The 193Ir Mössbauer parameters of orthorhombic Pd$_2$IrTe$_2$ in Ibam, #72 was studied in r2SCAN, where its Ir Mössbauer shift δ (w.r.t. Ir metal) equals -1.15 mm/s.
rhombohedral Sc$_4$Pt$_2$Ag in R$\bar{3}$m, #166 was studied in r2SCAN, where its interband contribution to ε$_2$ at 3 eV equals 7.1 and its interband contribution to ε$_2$ at 5 eV equals 7.7.
cubic SrCa$_3$Cu in Pm$\bar{3}$m, #221 was studied in r2SCAN, where its real part of the dielectric function at 633 nm equals -8.6 and its imaginary dielectric function ε$_2$(633 nm) equals 7.0.
tetragonal Zr$_4$Pt in I4/m, #87 was studied in r2SCAN, where its spectral width of the indefinite-permittivity range equals 0.00 eV and its mean imaginary part of the interband dielectric function from 800 to 2500 nm equals 54.
orthorhombic LaAg$_2$Zn in Cmcm, #63 was studied in r2SCAN, where its spectral width of the indefinite-permittivity range equals 0.00 eV and its mean imaginary part of the interband dielectric function from 800 to 2500 nm equals 41.
Within r2SCAN+rVV10, C2H6ClN5O4 in P-1 is found to have a 2p orbital population per C atom (occupied states) of 1.9, a normalized first moment of the occupied C 2p projected density of states about the VBM of -7.09 eV, a 1s orbital population per H atom (occupied states) of 0.4, a normalized first moment of the occupied H 1s projected density of states about the VBM of -8.40 eV, a 2p orbital population per O atom (occupied states) of 4.7 and a normalized first moment of the occupied O 2p projected density of states about the VBM of -4.50 eV.
CdMnSnCl6 in P-31c was studied in r2SCAN+U+rVV10, where its energy above the convex hull equals 27 meV/atom, its density ρ equals 3.60 g/cm³ and its formation energy E$_f$ calculated with spin–orbit coupling (SOC) equals -1.346 eV atom⁻¹.
Within r2SCAN, hexagonal UAl$_3$C$_3$ in P6$_3$/mmc, #194 is found to have an interband contribution to ε$_2$ at 0.5 eV of 3.0, an interband contribution to ε$_2$ at 0.75 eV of 8.5, an interband contribution to ε$_2$ at 1 eV of 8.2, an interband contribution to ε$_2$ at 1.25 eV of 5.3, an interband contribution to ε$_2$ at 1.5 eV of 6.4 and an interband contribution to ε$_2$ at 2 eV of 8.1.